Simulation summary

MgO [Fm-3m], Ga on Mg's site next to Na on Mg's site, charge -1, spin 1/2, about C2v symmetry, nucleus: Mg with 6 O at 2.07 to 2.14 Å, 4.15 Å from the atom with the most spin, mean of 2 alike by PBEsol on HSE06 geometries (remark: this charge is never the stable one) -> ²⁵Mg nuclear quadrupole coupling constant -1.35 MHz, spin density integrated over the atom's Voronoi cell 0.010 electrons
α-Al2O3 [R-3c], Mg-N pair (Mg_Al–N_O), charge 0, spin 1, about C1 symmetry, nucleus: Mg with 5 O at 1.90 to 2.13 Å and 1 N at 2.30 Å, part of the defect, 2.3 Å from the atom with the most spin by PBEsol on HSE06 geometries -> ²⁵Mg nuclear quadrupole coupling constant 6.94 MHz, spin density integrated over the atom's Voronoi cell 0.018 electrons